DFT results

We ran GW (G0W0 from r²SCAN) on Cd4Al6MoO16 (space group No. 217) and found that its computed VBM–CBM gap is 5.58 eV.
We ran r²SCAN+rVV10 on SrAm2Se4 (space group I-42d) and found that its electronic DOS at the Fermi energy is 0.71 per eV per atom.
We ran r²SCAN shifted to the HSE06 gap on LiScHfO4 (space group No. 74) and found that its direct absorption edge (α = 1 μm⁻¹) is 5.67 eV, its computed E_onset − Eg is 0.19 eV, its direct absorption edge (α = 10 μm⁻¹) is 6.07 eV, its absorption coefficient at 589 nm from direct transitions is 0.00 per μm and its theoretical maximum power conversion efficiency of a 0.5 μm thick solar cell from direct absorption is 0.0 %.
When Ta3Mo5 (space group R-3m) is calculated with DFT (r2SCAN) (remark: metallic, and in good metals electrons carry most of the heat), the Pugh ratio (K/G) is 2.49, the longitudinal acoustic velocity is 5.44 km/s, the shear sound velocity is 2.78 km/s, the Debye-averaged speed of sound is 3.12 km/s, the Debye temperature θD is 365 K and the minimum lattice thermal conductivity κ_min is 0.95 W/(m·K).
When Zr2Ni2Sn (space group No. 65) is calculated with DFT (r2SCAN), the 5p orbital population per Sn atom (occupied states) is 3.0 and the occupied Sn 5p band center relative to the Fermi level is -3.06 eV.
We ran r²SCAN+U on La2NiIrO6 (space group No. 14) and found that its bulk modulus B0 is 172 GPa.
When C15H16N2O5S (space group P-1) is calculated with r²SCAN+rVV10, the sulfur electric field gradient (Vzz) is 17.8 ×10²¹ V/m², the η of the EFG at S is 0.61, the magnitude of the S quadrupole coupling constant is 29.9 MHz and the highest S NQR frequency is 15.9 MHz.
When ZnMn2F6 (space group Pnnm) is calculated with r²SCAN+U, the V/N is 13.3 A^3/atom.
We ran r²SCAN+rVV10 on MnGaAlSe4 (space group No. 82) and found that its Pugh ratio (K/G) is 1.92, its longitudinal acoustic velocity is 3.95 km/s, its shear sound velocity is 2.19 km/s, its Debye-averaged speed of sound is 2.44 km/s, its Debye temperature θD is 249 K and its minimum lattice thermal conductivity κ_min is 0.55 W/(m·K).
We ran r²SCAN+U on CaCuO2 (space group No. 11) and found that its Cu–O nearest-neighbor distance is 1.87 Å and its Ca–O nearest-neighbor distance is 2.25 Å.
We ran DFT (r2SCAN) on TiTaMoCo (space group No. 216) and found that its Ta–Co nearest-neighbor distance is 2.69 Å and its Ti–Mo nearest-neighbor distance is 2.69 Å.
When K4Y3UTe8 (space group No. 166) is calculated with r²SCAN+rVV10, the CBM effective mass is 0.51 m₀.
When TlErGeBr6 (space group P312) is calculated with r²SCAN+rVV10, the m* of holes parallel to the (001) plane is 1.5 m₀ and the effective hole mass along the crystallographic c axis is 2.2 m₀.
When NaTlPb2Br6 (space group No. 146) is calculated with r²SCAN + SOC, the magnitude of the valence-band spin splitting is 15 meV, the linear spin-splitting coefficient for holes is 0.38 eV Å, the SOC-induced conduction-band spin splitting is 170 meV and the linear spin-splitting coefficient of the conduction band is 1.1 eV Å.
We ran DFT (r2SCAN) on TaRuIrGa (space group No. 119) and found that its optical dielectric constant (real part, 633 nm) is 21 and its imaginary dielectric function ε2(633 nm) is 20.
We ran DFT (r2SCAN) on Ti3Nb3Sn2 (space group Pmm2) and found that its electronic DOS at the Fermi energy is 1.10 per eV per atom.
When Li5UO5 (space group No. 12) is calculated with r²SCAN+U shifted to the HSE06 gap, the direct absorption edge (α = 1 μm⁻¹) is 4.34 eV, the computed E_onset − Eg is 0.45 eV, the direct absorption edge (α = 10 μm⁻¹) is 5.73 eV, the absorption coefficient at 589 nm from direct transitions is 0.00 per μm and the theoretical maximum power conversion efficiency of a 0.5 μm thick solar cell from direct absorption is 0.0 %.
We ran r²SCAN+rVV10 on Hg2Tl6Te3 (space group No. 2) and found that its Drude plasma frequency is 0.93 eV, its rms electron group velocity at EF is 3.34 ×10⁵ m/s, its resistivity–mean free path product (ρλ) is 199 ×10⁻¹⁶ Ω m², its minimum unscreened plasma frequency is 0.54 eV, its maximum plasma energy ħω_p is 1.08 eV and its product of resistivity and electron mean free path along the most favourable axis is 154 ×10⁻¹⁶ Ω m².
When Bi2MnPdO6 (space group No. 146) is calculated with r²SCAN+U, the effective mass of conduction electrons within the a–b plane is 1.2 m₀ and the electron m* (∥ c) is 1.5 m₀.
We ran r²SCAN+U on Mg30CoVO32 (space group No. 123) and found that its cobalt electric field gradient (Vzz) is 9.69 ×10²¹ V/m², its η of the EFG at Co is 0.75, its magnitude of the Co quadrupole coupling constant is 98.4 MHz, its highest Co NQR frequency is 19.8 MHz, its vanadium electric field gradient (Vzz) is -0.21 ×10²¹ V/m² and its η of the EFG at V is 0.98.
We ran DFT (r2SCAN) on LiGeTaO5 (space group No. 14) and found that its m* of holes at 4° from the normal to (100) is 1.7 m₀, its hole effective mass mh* at 4° from [001] is 4.5 m₀ and its b-axis hole mass mh,b is 15 m₀.
When Tl5NpS5 (space group No. 2) is calculated with r²SCAN+rVV10, the absolute local spin moment on Np including SOC is 2.23 μB.
When MgMn5Pd6 (space group Cmmm) is calculated with DFT (r2SCAN), the formation enthalpy is -0.56 eV/atom.
We ran r²SCAN+rVV10 on TlI (space group No. 63) and found that its effective hole mass along the crystallographic c axis is 0.34 m₀, its mh* (∥ a) is 0.45 m₀ and its b-axis hole mass mh,b is 2.0 m₀.
When SrAg2Al2 (space group I4/mmm) is calculated with DFT (r2SCAN), the electronic DOS at the Fermi energy is 0.47 per eV per atom.
When Rb8I3BrCl4 (space group No. 166) is calculated with r²SCAN+rVV10, the formation enthalpy is -2.01 eV/atom.
We ran DFT (r2SCAN) on Mg2Rh3Ga (space group No. 164) and found that its partial DOS of Rh 4d states at EF per eV and Rh atom is 0.46, its partial DOS of Ga 4s states at EF per eV and Ga atom is 0.041 and its partial DOS of Ga 4p states at EF per eV and Ga atom is 0.28.
When TiSnS2 (space group R-3m) is calculated with DFT (r2SCAN), the occupied S 3p band center relative to the Fermi level is -4.02 eV.
When C18H10CuN4O4 (space group No. 2) is calculated with r²SCAN+rVV10, the net spin moment is 0.00 μB per atom.
When CrNi3Rh4 (space group No. 51) is calculated with DFT (r2SCAN), the ρλ figure of merit along the worst transport axis is 9.85 ×10⁻¹⁶ Ω m² and the transport spin polarization Pt is -4 %.
We ran DFT (r2SCAN) on Ti10CuSb5 (space group No. 97) and found that its copper electric field gradient (Vzz) is 2.95 ×10²¹ V/m², its η of the EFG at Cu is 0.00, its magnitude of the Cu quadrupole coupling constant is 15.7 MHz and its highest Cu NQR frequency is 7.86 MHz.
When Ba2NpO5 (space group No. 15) is calculated with r²SCAN+U, the V/N is 18.0 A^3/atom.